First-principles data

Formula & Space group & System & Functional & Remark & Surface energy per unit area [J/m2] \\
\hline
Ga$_{5}$PAs$_{2}$Sb$_{2}$(100) & No. 44 & 4.2 Å film & BLYP & doubtful: it includes the strain energy of another functional's geometry & 0.27 \\
Al$_{2}$NP(11$\bar{2}$0) & No. 156 & 5.2 Å film & r2SCAN meta-GGA & - & 0.80 \\
SnSiO$_{4}$(010) & No. 65 & 12.9 Å film & DFT (PBEsol) & - & 1.24 \\
Si$_{2}$CGe(11$\bar{2}$0) & No. 156 & 7.0 Å film & PET-OMat-S (machine-learned potential) & - & 0.84 \\
FeB4 & Pnnm & (010) surface, 10.5 Å film & DFT-LDA & doubtful: it includes the strain energy of another functional's geometry & 4.25 \\
HgSe (mercury selenide) & No. 154 & (10$\bar{1}$0) slab, 12.4 Å film & MACE-MPA-0 (machine-learned potential) & - & 0.15 \\
MnP-type palladium monogermanide(010) & - & 7.2 Å film & PET-MAD-S 1.6 (machine-learned potential) & - & 1.18 \\
Cr$_{2}$CN(0001) & No. 164 & 8.1 Å film & r2SCAN meta-GGA & doubtful: it includes the strain energy of another functional's geometry & 0.79 \\
LiAgF$_{2}$(100) & No. 31 & 4.7 Å film & DFT (PBEsol) & doubtful: it includes the strain energy of another functional's geometry & 0.48 \\
Zr$_{5}$C$_{2}$N$_{3}$(100) & No. 12 & 7.3 Å film & PET-MAD-S 1.6 (machine-learned potential) & - & 2.09 \\
WTeO$_{6}$(10$\bar{1}$0) & No. 148 & 4.4 Å film & DFT (PBEsol) & - & 0.64 \\
Ag$_{3}$In(11$\bar{2}$0) & No. 187 & 6.1 Å film & revPBE & - & 0.57 \\
CuInTe2 & I-42d & (110) surface, 6.6 Å film & DFT (PBEsol) & - & 0.36 \\
InAlO$_{3}$(10$\bar{1}$0) & No. 194 & 11.3 Å film & DFT (PBEsol) & - & 1.08 \\
NiSbS (nickel antimony sulfide) & No. 198 & (001) slab, 11.7 Å film & DFT (PBEsol) & - & 0.63 \\
wurtzite silver bromide(11$\bar{2}$0) & - & 17.4 Å film & PET-MAD-S 1.6 (machine-learned potential) & - & 0.09 \\